DFT results

Crystal, Symmetry, System, Functional, Remark, Top optical phonon [cm⁻¹]
Sc6Bi2SbS3, C2/m, uniaxial [010] strain of +0.8%, r2SCAN, without LO-TO splitting, 295
GaAl3P3Sb, Amm2, -, GFN1-xTB (tight binding), without LO-TO splitting, 384
C54 TiGe2, Fddd, +1% biaxial (001) strain at constant perpendicular cell length, LDA, without LO-TO splitting, 316
SrLi2SiTe4, I-42m, "biaxial ε_∥ = +2.4%, (001) plane", PBEsol, without LO-TO splitting, 344
ZrHfNbN3, P3m1, -, MACE-MPA-0 (machine-learned potential), without LO-TO splitting, 478
CdTiWO6, P312, -, PET-OMAD-S+D3(BJ) (machine-learned potential), without LO-TO splitting, 785
ordered Sn0.4Si0.1Ge0.5, Imm2, "biaxial ε_∥ = -2%, (010) plane", MACE-MPA-0 (machine-learned potential), without LO-TO splitting, 281
NaInSe2, R3m, -, PBEsol, without LO-TO splitting, 206